First-principles data

Compound & System & Theory & Remark & Initial-state O 1s binding-energy shift (relative to its element's mean in the defect-free film) [eV] & Initial-state O 1s binding-energy shift (relative to the same atom without the defect) [eV] \\
\hline
a-InZnO (In:Zn = 1:3) & O atom (bonded to 2 In and 2 Zn; 3.30 Å from the defect) at interstitial H (charge -1; as H on metal; nearest metals Zn at 1.7 Å, Zn at 1.8 Å, Zn at 2.4 Å, Zn at 3.0 Å and Zn at 3.3 Å) & r2SCAN meta-GGA & not checked against measurements; a learned potential made the glass; it may ionize in a larger cell; usually not the lowest form at this charge; without the cell's charged background, about 0.2 eV higher per unit of positive charge; with the core hole its sign may differ & -0.26 & -0.01 \\
a-GaZnO (Ga:Zn = 1:1) & O atom (bonded to 1 Ga and 2 Zn; 2.84 Å from the defect) at interstitial H (charge +1; as a hydroxyl; nearest metals Zn at 2.3 Å, Ga at 2.3 Å, Zn at 2.4 Å, Ga at 2.6 Å and Ga at 2.6 Å) & r2SCAN meta-GGA & not checked against measurements; a learned potential made the glass; without the cell's charged background, about 0.2 eV higher per unit of positive charge; with the core hole its sign may differ & -0.39 & 0.01 \\
amorphous mixed oxide of indium, gallium and zinc in the atomic proportions 1:4:1 & O atom (bonded to 1 In, 1 Ga and 1 Zn; 3.96 Å from the defect) at interstitial H (charge +1; as a hydroxyl; nearest metals Ga at 2.4 Å, Zn at 2.5 Å, In at 2.6 Å, In at 2.8 Å and Zn at 3.4 Å) & r2SCAN meta-GGA & not checked against measurements; a learned potential made the glass; without the cell's charged background, about 0.2 eV higher per unit of positive charge; with the core hole its sign may differ & 0.08 & 0.35 \\
amorphous In-Ga-Zn oxide (In:Ga:Zn = 5:1:3) & O atom (bonded to 2 In, 1 Ga and 1 Zn; 3.10 Å from the defect) at an O vacancy with one H 3.8 Å away (charge -1; as H on metal; the missing O was bonded to 1 Ga and 2 Zn; the metals nearest to the vacant site are In at 1.6 Å, In at 1.8 Å, Zn at 1.9 Å, Zn at 3.5 Å and In at 3.6 Å) & r2SCAN meta-GGA & not checked against measurements; a learned potential made the glass; it may ionize in a larger cell; metals trap two of the electrons, and in HSE06 such forms are almost never as stable as charge +1; without the cell's charged background, about 0.2 eV higher per unit of positive charge; with the core hole its sign may differ & 0.82 & 0.03 \\